Relaxed structures from a DFT study of one Ca atom on free-standing pristine monolayer 1H-MoSe2

They can include metastable forms and reference structures, such as a clean host or a free molecule. Learned potentials proposed many of the starting structures, and made any amorphous part.

A slab (CaMo27Se54), relaxed in r2SCAN+rVV10:
82
Lattice="14.8664 8.5831 0 -14.8664 8.5831 0 0 0 17" pbc="T T F"
Se 1.659 0.959 5.814
Se -3.309 3.806 5.81
Se 0.003 3.806 5.808
Se 3.31 3.814 5.798
Se 6.617 3.821 5.797
Se -11.57 6.684 5.81
Se -8.263 6.679 5.793
Se -4.959 6.672 5.793
Se -1.653 6.664 5.797
Se 1.652 6.673 5.793
Se 4.956 6.679 5.793
Se 8.264 6.684 5.809
Se -9.908 9.543 5.798
Se -6.604 9.537 5.793
Se -3.301 9.53 5.798
Se -0.006 9.531 5.798
Se 3.299 9.537 5.793
Se 6.602 9.544 5.798
Se 9.902 9.541 5.814
Se -4.947 12.399 5.81
Se -1.653 12.389 5.814
Se 1.641 12.399 5.809
Se 4.944 12.404 5.797
Se 8.25 12.398 5.798
Se 11.574 6.684 5.856
Se 13.214 9.522 5.856
Se -0.015 15.266 5.856
Mo -6.609 7.63 7.448
Mo 3.302 7.63 7.448
Mo 0.028 1.915 7.479
Mo 3.316 1.914 7.462
Mo -8.267 4.772 7.451
Mo -4.966 4.771 7.455
Mo -1.651 4.764 7.462
Mo 1.66 4.771 7.455
Mo 4.961 4.772 7.451
Mo 8.261 4.772 7.462
Mo -9.905 7.637 7.455
Mo -3.305 7.622 7.451
Mo -0.001 7.622 7.451
Mo 6.6 7.636 7.455
Mo 13.213 7.629 7.53
Mo -13.197 7.652 7.479
Mo 9.889 7.651 7.479
Mo -8.254 10.494 7.451
Mo -4.954 10.481 7.455
Mo -1.654 10.476 7.462
Mo 1.648 10.482 7.455
Mo 4.948 10.494 7.451
Mo 8.245 10.499 7.463
Mo 11.533 10.496 7.479
Mo -3.295 13.324 7.479
Mo -0.009 13.323 7.479
Mo 3.298 13.353 7.462
Se -1.652 1.015 9.144
Se 1.683 0.973 9.139
Se -6.622 3.826 9.113
Se -3.317 3.837 9.119
Se 0.012 3.837 9.12
Se 3.316 3.826 9.112
Se 6.608 3.816 9.11
Se 11.509 6.646 9.145
Se -11.539 6.676 9.119
Se -8.255 6.68 9.107
Se -4.962 6.678 9.107
Se -1.653 6.674 9.11
Se 1.656 6.679 9.107
Se 4.949 6.679 9.107
Se 8.232 6.676 9.12
Se -9.896 9.543 9.112
Se -6.608 9.531 9.107
Se -3.308 9.52 9.112
Se 0.002 9.52 9.112
Se 3.302 9.531 9.107
Se 6.59 9.543 9.112
Se 9.877 9.555 9.139
Se -4.97 12.376 9.119
Se -1.652 12.361 9.139
Se 1.663 12.376 9.12
Se 4.952 12.399 9.11
Se 0.051 15.228 9.145
Ca 13.213 7.631 11.207

A slab (CaMo27Se54), relaxed in r2SCAN+rVV10:
82
Lattice="14.8664 8.5831 0 -14.8664 8.5831 0 0 0 17" pbc="T T F"
Se -3.311 3.821 5.801
Se -0.002 3.807 5.823
Se 3.31 3.818 5.801
Se 6.614 3.82 5.795
Se -11.573 6.681 5.823
Se -8.269 6.682 5.801
Se -4.962 6.678 5.791
Se -1.655 6.667 5.798
Se 1.651 6.667 5.8
Se 4.957 6.679 5.791
Se 8.266 6.681 5.8
Se 11.574 6.684 5.824
Se -9.906 9.544 5.802
Se -6.605 9.54 5.791
Se -3.304 9.534 5.79
Se -0.003 9.53 5.794
Se 3.301 9.533 5.79
Se 6.603 9.54 5.791
Se 9.903 9.541 5.803
Se 13.211 9.535 5.849
Se -4.95 12.404 5.799
Se -1.655 12.392 5.804
Se 1.653 12.392 5.802
Se 4.946 12.402 5.798
Se 8.249 12.402 5.795
Se -0.004 15.259 5.847
Se 1.65 0.953 5.852
Mo -6.609 7.633 7.449
Mo -3.308 7.63 7.449
Mo 3.304 7.63 7.449
Mo 6.606 7.634 7.449
Mo -4.953 10.49 7.449
Mo 4.951 10.49 7.449
Mo -3.341 1.931 7.464
Mo -0.007 1.928 7.5
Mo 3.341 1.931 7.466
Mo -4.967 4.776 7.453
Mo -1.663 4.771 7.466
Mo 1.664 4.767 7.466
Mo 4.963 4.776 7.453
Mo 8.262 4.771 7.453
Mo -9.909 7.642 7.467
Mo -0.004 7.626 7.453
Mo 9.907 7.634 7.468
Mo -8.25 10.495 7.453
Mo -1.656 10.48 7.452
Mo 1.651 10.48 7.452
Mo 8.246 10.494 7.453
Mo 0 13.313 7.462
Mo 3.302 13.347 7.467
Mo -3.306 13.35 7.468
Mo 6.6 13.352 7.453
Mo -1.665 16.203 7.505
Mo 1.663 16.196 7.502
Se 1.695 0.979 9.132
Se -6.619 3.82 9.108
Se -3.328 3.84 9.121
Se -0.002 3.848 9.138
Se 3.326 3.838 9.123
Se 6.616 3.821 9.109
Se -11.536 6.66 9.139
Se -8.252 6.677 9.109
Se -4.962 6.684 9.106
Se -1.66 6.684 9.111
Se 1.655 6.683 9.109
Se 4.958 6.685 9.107
Se 8.249 6.676 9.111
Se 11.535 6.662 9.141
Se -9.881 9.548 9.123
Se -6.6 9.537 9.107
Se -3.308 9.531 9.107
Se -0.002 9.528 9.108
Se 3.305 9.53 9.106
Se 6.598 9.538 9.107
Se 9.879 9.547 9.12
Se 13.166 9.563 9.142
Se -4.962 12.391 9.112
Se -1.662 12.368 9.119
Se 1.66 12.368 9.119
Se 4.957 12.39 9.112
Se -0.002 15.207 9.146
Ca 0.007 0.013 11.21

A slab (CaMo27Se54), relaxed in r2SCAN+rVV10:
82
Lattice="14.8664 8.5831 0 -14.8664 8.5831 0 0 0 17" pbc="T T F"
Se -6.594 3.807 5.793
Se -3.292 3.807 5.81
Se 3.329 3.807 5.811
Se -8.249 6.669 5.793
Se -4.942 6.667 5.793
Se -1.638 6.654 5.804
Se 1.676 6.654 5.804
Se 4.98 6.666 5.794
Se 8.287 6.669 5.793
Se -9.898 9.535 5.804
Se -6.591 9.527 5.787
Se -3.285 9.522 5.787
Se 0.019 9.515 5.793
Se 3.323 9.522 5.787
Se 6.629 9.527 5.787
Se 9.936 9.535 5.804
Se -8.235 12.39 5.794
Se -4.934 12.388 5.787
Se -1.632 12.38 5.793
Se 1.67 12.38 5.794
Se 4.972 12.387 5.787
Se -3.274 15.248 5.804
Se 0.019 15.24 5.811
Se 3.312 15.247 5.804
Se -1.622 0.948 5.85
Se 0.019 3.791 5.85
Se -13.206 9.531 5.85
Mo -6.593 7.623 7.446
Mo 6.631 7.623 7.446
Mo -4.937 10.479 7.443
Mo -1.635 10.472 7.446
Mo 1.672 10.472 7.446
Mo 4.974 10.479 7.443
Mo 8.27 10.482 7.45
Mo -6.582 13.342 7.447
Mo 6.62 13.341 7.446
Mo -3.306 1.915 7.475
Mo 0.019 1.895 7.523
Mo -4.951 4.765 7.456
Mo -1.661 4.765 7.475
Mo 1.698 4.766 7.476
Mo 4.989 4.765 7.457
Mo -9.897 7.62 7.456
Mo -3.291 7.623 7.45
Mo 0.019 7.612 7.456
Mo 3.329 7.623 7.45
Mo 9.935 7.621 7.456
Mo -11.522 10.498 7.476
Mo -8.232 10.482 7.451
Mo -3.286 13.331 7.45
Mo 0.019 13.323 7.457
Mo 3.324 13.331 7.45
Mo -1.627 16.173 7.476
Mo 1.665 16.172 7.475
Se -3.315 3.82 9.135
Se 3.352 3.821 9.136
Se 0.019 3.865 9.138
Se -8.241 6.664 9.104
Se -4.948 6.676 9.107
Se -1.647 6.686 9.116
Se 1.685 6.687 9.117
Se 4.986 6.677 9.107
Se 8.279 6.665 9.104
Se -13.142 9.494 9.138
Se -9.865 9.526 9.117
Se -6.583 9.527 9.103
Se -3.289 9.529 9.103
Se 0.019 9.524 9.104
Se 3.327 9.529 9.103
Se 6.621 9.527 9.103
Se 9.903 9.526 9.116
Se 13.18 9.494 9.139
Se -8.224 12.39 9.107
Se -4.938 12.381 9.103
Se -1.638 12.37 9.107
Se 1.676 12.37 9.107
Se 4.976 12.381 9.103
Se 8.262 12.39 9.106
Se -3.298 15.224 9.116
Se 0.019 15.213 9.135
Se 3.335 15.223 9.117
Ca 0.022 1.895 11.213

A slab (CaMo27Se54), relaxed in r2SCAN+rVV10:
82
Lattice="14.8664 8.5831 0 -14.8664 8.5831 0 0 0 17" pbc="T T F"
Se 1.769 1.673 6.076
Se -0.609 14.827 6.052
Se -1.725 1.031 6.394
Se -0.042 4.011 6.542
Se 11.314 6.614 6.471
Se 1.628 12.301 6.485
Se 5.088 12.324 6.537
Se -3.327 3.895 6.594
Se 3.374 4.012 6.619
Se 8.16 6.647 6.623
Se 6.614 9.503 6.622
Se 9.845 9.546 6.559
Se -1.797 12.213 6.562
Se -5.04 12.346 6.64
Se -6.603 3.842 6.65
Se 6.582 3.812 6.696
Se -4.952 6.697 6.681
Se -1.663 6.742 6.666
Se 4.935 6.717 6.674
Se 1.64 6.75 6.657
Se -9.858 9.492 6.738
Se -6.613 9.526 6.708
Se -3.348 9.501 6.682
Se -0.002 9.526 6.669
Se 3.29 9.53 6.654
Se -8.264 6.716 6.79
Se -11.457 6.665 7.024
Ca 1.087 16.532 6.951
Mo -0.047 2.01 8.027
Mo 13.002 7.645 7.976
Mo 3.34 13.095 8.14
Mo -0.107 13.23 8.083
Mo -3.318 1.925 8.163
Mo 3.358 2.055 8.173
Mo 9.826 7.624 8.225
Mo -3.358 13.333 8.22
Mo -4.949 4.775 8.309
Mo -1.667 4.817 8.28
Mo 1.642 4.829 8.272
Mo 8.237 4.778 8.321
Mo 6.588 7.64 8.323
Mo -0.004 7.653 8.343
Mo 3.288 7.657 8.338
Mo -1.686 10.448 8.322
Mo 1.648 10.544 8.287
Mo 4.984 10.461 8.274
Mo 8.256 10.488 8.269
Mo 6.619 13.322 8.338
Mo 4.96 4.844 8.355
Mo -6.549 7.629 8.379
Mo -3.304 7.628 8.356
Mo -8.246 10.508 8.371
Mo -4.968 10.486 8.351
Mo -9.82 7.656 8.584
Mo 2.31 15.134 9.305
Se -13.193 9.295 9.454
Se -0.131 15.277 9.521
Se 13.246 9.515 9.699
Se 11.542 6.712 9.81
Se -0.002 3.745 9.857
Se -3.286 3.764 9.908
Se 3.262 3.843 9.941
Se 9.945 9.538 9.873
Se -1.672 12.42 9.876
Se 4.932 12.363 9.928
Se 6.612 3.859 10.011
Se -4.909 6.638 10.022
Se -1.64 6.665 9.998
Se 1.639 6.684 9.99
Se 4.942 6.729 10.016
Se 8.256 6.698 9.963
Se -6.593 9.549 10.035
Se -3.309 9.537 10.015
Se 0.021 9.583 9.981
Se 3.297 9.589 9.957
Se 6.625 9.551 9.961
Se -9.974 9.721 10.009
Se -4.948 12.432 9.961
Se 8.287 12.355 9.966
Se 1.608 12.625 9.956
Se -8.096 6.605 10.058
Se -10.945 6.947 10.948
